Within DD-PBE0 on HSE06 geometries, N on Si's site next to Sn on Si's site in diamond cubic Si [Fd-3m] (charge 0, spin 1/2, about C3v symmetry, nucleus: Si with 3 Si at 2.33 to 2.34 Å and 1 Sn at 2.54 Å, 2.54 Å from the atom with the most spin, mean of 3 alike) is found to have a net spin within the atom's Voronoi cell of 0.041 electrons.